Simulation summary

- crystalline Ti3Al on amorphous HfO2 with 4.5 O/nm² between them: DFT-r2SCAN (remark: a learned potential made the glass) work function of the separated electrode 4.162 eV, unrelaxed work of adhesion 4.011 J/m2
- tetragonal GeO₂(100) on a Cu₂O(110) substrate: r2SCAN+rVV10 with HSE06 band edges barrier height for holes going from GeO₂ to Cu₂O -2.86 eV, barrier height for electrons going from Cu₂O to GeO₂ -1.06 eV
- OsB2 on Ge(110): r2SCAN with HSE06 band edges (remark: this method failed its lab check) n-type Schottky barrier 0.55 eV, p-type Schottky barrier 0.10 eV
- 1L-MoSi₂N₄ on a W(100) electrode: r2SCAN+rVV10 with HSE06 band edges (remark: this method failed a lab check: a barrier's change between two contacts, against spectra) n-type Schottky barrier -0.005 eV, p-type Schottky barrier 2.382 eV
- NbAu₂(101̄0) on top of CaGe₂O₅(010): r2SCAN+rVV10 with HSE06 band edges (remark: this method failed a lab check: a barrier's change between two metals on one substrate) n-type Schottky barrier 1.07 eV, p-type Schottky barrier 3.60 eV
- CdSnP₂(100)/ZnSnAs₂(100), fit 2: r2SCAN+rVV10 shortest interatomic distance across the interface 2.39 Å
- 2D heterostructure MoTe₂/arsenene: HSE06 with r2SCAN's spin-orbit shift calculated band gap of arsenene 2.117 eV, calculated band gap of MoTe₂ 1.367 eV
- Ta₂Ni(101)/Zr₅Te₄(110): r2SCAN+rVV10 work of separation 2.17 J/m2, shortest interatomic distance across the interface 2.60 Å, V_CPD 0.85 eV
- TiSi(001)/Si(111) interface with Te substituted for Si, 1.95 x 10^14 cm^-2: DFT-HSE06 (remark: this method puts another site lower; a lone dopant may differ; an idealized interface; the same calculation in r2SCAN failed its lab check) n-type Schottky barrier Φ_Bn 0.15 eV, hole barrier height 1.00 eV
- film of TiSi on Si(110), with interfacial Ge: r2SCAN with HSE06 band edges (remark: this method failed its lab check) n-type Schottky barrier 0.44 eV, p-type Schottky barrier 0.68 eV
- Cu₁₅Si₄(100)/Ba₂ZrS₄(001): r2SCAN+rVV10 (remark: this method failed a lab check: work of separation) work of separation 1.00 J/m2
- R-3m Al4C3(0001) on R3m InSe(0001): r2SCAN+rVV10 work of separation 0.30 J/m2, shortest interatomic distance across the interface 3.32 Å, dipole-induced potential shift at the interface -0.08 eV
- BaO(001) (rock salt structure)/Ir(001) interface: r2SCAN+rVV10 vertical distance across the interface 2.21 Å
- P-3m1 ZrSe2(0001) on R-3m MgAl2Se4(0001): r2SCAN+rVV10 with HSE06 band edges barrier height for holes going from ZrSe₂ to MgAl₂Se₄ -0.46 eV, barrier height for electrons going from MgAl₂Se₄ to ZrSe₂ -1.57 eV
- film of ZrZn₂ on β-Ga₂O₃(001): DFT-r2SCAN specific interfacial energy -2.25 J/m2
- P63/mmc Nb2AlC(0001) on R-3 Y6WO12(11-20): r2SCAN+rVV10 (remark: this method failed a lab check: work of separation) work of separation 1.48 J/m2
- V-terminated V₃Si(001) (A15 structure)/La(111) interface: r2SCAN+rVV10 work of separation 2.70 J/m2, W_adh (upper limit 2 × metal surface energy) 1.70 J/m2, contact angle 0 degrees, vertical distance across the interface 1.85 Å
- Ti₃Sb/HfSiO₄ interface: r2SCAN with HSE06 band edges (remark: a learned potential made the glass; doubtful) p-type Schottky barrier 4.871 eV
- C-terminated Ti₃AlC(111) (antiperovskite structure)/Nb(110) interface: r2SCAN+rVV10 work of separation 5.01 J/m2, W_adh (upper limit 2 × metal surface energy) 4.96 J/m2, contact angle 0 degrees, vertical distance across the interface 1.24 Å
- SrTiO₃(110) on a CaO₂(001) substrate: r2SCAN+rVV10 with HSE06 band edges barrier height for holes going from SrTiO₃ to CaO₂ 0.03 eV, barrier height for electrons going from CaO₂ to SrTiO₃ -1.74 eV
- Ca5Ge3 on c-BN(001): r2SCAN with HSE06 band edges (remark: this method failed its lab check) n-type Schottky barrier 3.48 eV, p-type Schottky barrier 2.30 eV
- PbHfO3–SrSn0.25Hf0.75O3 heterointerface, coherently strained to (001)-oriented SrSn0.25Hf0.75O3: a dielectric-dependent hybrid with spin–orbit coupling barrier height for holes going from PbHfO3 to SrSn0.25Hf0.75O3 1.370 eV, calculated band gap of PbHfO₃ 3.558 eV, calculated band gap of SrSn0.25Hf0.75O3 6.666 eV
- Zn₀.₆₈₇₅Hg₀.₃₁₂₅S–Hg₀.₃₇₅Zn₀.₆₂₅S₀.₅Se₀.₅ heterointerface, coherently strained to (001)-oriented GaAs: HSE06 with spin–orbit coupling barrier height for electrons going from Zn0.6875Hg0.3125S to Hg0.375Zn0.625S0.5Se0.5 -0.237 eV, barrier height for holes going from Zn0.6875Hg0.3125S to Hg0.375Zn0.625S0.5Se0.5 -0.275 eV, calculated band gap of Zn0.6875Hg0.3125S 1.971 eV, calculated band gap of Hg₀.₃₇₅Zn₀.₆₂₅S₀.₅Se₀.₅ 1.458 eV
- HfN(100)/NaYS₂(101̄1): r2SCAN+rVV10 shortest interatomic distance across the interface 2.49 Å, dipole-induced potential shift at the interface -0.41 eV